* bare Mo(110), surface Mo atom (bonded to H and 10 Mo; level with the adsorbate-free surface's top heavy atom; one of 2 alike) beside reacted H2 (split into 2 × H (on Mo)), coverage 0.89 per nm²: r2SCAN+rVV10 (remark: other products may be lower) d_Mo-H 1.93 Å, shortest Mo–Mo bond length 2.65 Å, length of the longest molybdenum–molybdenum bond 3.16 Å